CuMgHgAlTe₄ (space group I4̄); DFT (r2SCAN); density 5.57 g/cm³; energy above competing phases 18 meV/atom; cohesive energy 2.85 eV/atom
WPt3 (space group Pmmn), (100) surface; DFT (r2SCAN); surface energy 2.1 J/m2
rubidium tetraiodozincate (Rb₂ZnI₄) (space group P2₁/m); DFT (r2SCAN); density 3.95 g/cm³; energy above competing phases -28 meV/atom; cohesive energy 2.46 eV/atom
ScHf6TaGe16 (space group C2); DFT (r2SCAN); volume 18 Å³/atom
cesium silver tin telluride CsAgSn₁₅Te₁₅ (space group P1); r²SCAN+rVV10; volume 32 Å³/atom
cesium hafnium molybdenum oxide Cs₈HfMo₆O₂₄ (space group C2/m), (311̄)-oriented surface; DFT (r2SCAN); surface energy 0.3 J/m2
zirconium zinc gallium arsenide ZrZnGa₂₂As₂₄ (space group Imm2); DFT (r2SCAN); volume 23 Å³/atom
GdBi₆Ge₅SbTe₁₄ (space group Cm); r²SCAN+rVV10; calculated band gap 1.0 eV